{"compound": "tantalum phosphide (TaP)", "space_group": "P6̄m2, hexagonal", "method": "r²SCAN", "net magnetization [Bohr magnetons per atom]": 0.00}
{"compound": "titanium(III) oxide (Ti₂O₃)", "space_group": "Pnma, orthorhombic", "method": "r2SCAN+U", "net magnetization [Bohr magnetons per atom]": 0.40}
{"compound": "Sr₂CdP₂", "space_group": "Cmc2₁, orthorhombic", "method": "r²SCAN", "net magnetization [Bohr magnetons per atom]": 0.00}
{"compound": "Hg₂SeS", "space_group": "P3m1, trigonal", "method": "r²SCAN", "net magnetization [Bohr magnetons per atom]": 0.00}
{"compound": "ZrWO5", "space_group": "P-1", "method": "r2SCANh", "net magnetization [Bohr magnetons per atom]": 0.00}
{"compound": "BaCaPH", "space_group": "R3m, rhombohedral", "method": "r2SCAN+rVV10", "net magnetization [Bohr magnetons per atom]": 0.00}
{"compound": "YAuTe2", "space_group": "P-421m", "method": "r²SCAN", "net magnetization [Bohr magnetons per atom]": 0.00}
{"compound": "Hf₂N₂Te", "space_group": "P3̄m1, trigonal", "method": "r²SCAN", "net magnetization [Bohr magnetons per atom]": 0.00}
{"compound": "NaSiB₃", "space_group": "R3̄m, rhombohedral", "method": "r²SCAN", "net magnetization [Bohr magnetons per atom]": 0.00}
{"compound": "Ba3Nb2O7", "space_group": "I4/mmm", "method": "r²SCAN", "net magnetization [Bohr magnetons per atom]": 0.00}
{"compound": "RbTlCu₂Ge₂S₆", "space_group": "P4cc, tetragonal", "method": "HSE06", "net magnetization [Bohr magnetons per atom]": 0.00}
{"compound": "TlNdTe₂", "space_group": "R3̄m, rhombohedral", "method": "r2SCAN+rVV10", "remark": "4f moments left out", "net magnetization [Bohr magnetons per atom]": 0.00}
{"compound": "Bi₂ZrO₄Cl₂", "space_group": "I4/mmm, tetragonal", "method": "r²SCAN", "net magnetization [Bohr magnetons per atom]": 0.00}
{"compound": "Ni₂RhIr₂", "space_group": "C2/m, monoclinic", "method": "r2SCAN+rVV10", "net magnetization [Bohr magnetons per atom]": 0.00}
{"compound": "WRu2", "space_group": "Pnma", "method": "r²SCAN", "net magnetization [Bohr magnetons per atom]": 0.00}
{"compound": "RaCu₂O₄", "space_group": "P4/mnc, tetragonal", "method": "r2SCAN+U", "net magnetization [Bohr magnetons per atom]": 0.00}
{"compound": "germanium disulfide (GeS₂)", "space_group": "Pbam, orthorhombic", "method": "r2SCAN+rVV10", "net magnetization [Bohr magnetons per atom]": 0.00}
{"compound": "KNb₃O₆(SeO₃)₂", "space_group": "R32, rhombohedral", "method": "r2SCANh", "net magnetization [Bohr magnetons per atom]": 0.00}
{"compound": "SrC₃H", "space_group": "P3̄m1, trigonal", "method": "r²SCAN", "remark": "the magnetic order is undecided", "net magnetization [Bohr magnetons per atom]": 0.05}
{"compound": "BaGeAs2", "space_group": "I-42d", "method": "HSE06+D3", "net magnetization [Bohr magnetons per atom]": 0.00}
{"compound": "Cd₃Zn₁₇O₂₀", "space_group": "Pmm2, orthorhombic", "method": "HSE06", "net magnetization [Bohr magnetons per atom]": 0.00}
{"compound": "W₂IrN", "space_group": "P6̄m2, hexagonal", "method": "r²SCAN", "net magnetization [Bohr magnetons per atom]": 0.00}
{"compound": "CAsOF₇", "space_group": "P2₁/m, monoclinic", "method": "rev-vdW-DF2", "net magnetization [Bohr magnetons per atom]": 0.00}
{"compound": "LiCuO₂", "space_group": "P6₃/m, hexagonal", "method": "r2SCAN+U", "net magnetization [Bohr magnetons per atom]": 0.00}
{"compound": "Han purple (BaCuSi₂O₆)", "space_group": "I4/mmm, tetragonal", "method": "r2SCAN+U", "net magnetization [Bohr magnetons per atom]": 0.00}
{"compound": "Hf₃S", "space_group": "Cmcm, orthorhombic", "method": "r²SCAN", "net magnetization [Bohr magnetons per atom]": 0.00}
{"compound": "Sc₃TaO₇", "space_group": "C2/m, monoclinic", "method": "r²SCAN", "net magnetization [Bohr magnetons per atom]": 0.00}
{"compound": "NaBaNb₂O₅N", "space_group": "Cm, monoclinic", "method": "r²SCAN", "net magnetization [Bohr magnetons per atom]": 0.00}
{"compound": "TiMo₂C₃", "space_group": "R3̄m, rhombohedral", "method": "r²SCAN", "net magnetization [Bohr magnetons per atom]": 0.00}
{"compound": "zircon-type bismuth vanadate", "method": "r2SCAN+rVV10", "net magnetization [Bohr magnetons per atom]": 0.00}
{"compound": "SrLaTiN₃", "space_group": "C2/c, monoclinic", "method": "r²SCAN", "net magnetization [Bohr magnetons per atom]": 0.00}
{"compound": "MgIn₅Ga", "space_group": "Pbcm, orthorhombic", "method": "r²SCAN", "net magnetization [Bohr magnetons per atom]": 0.00}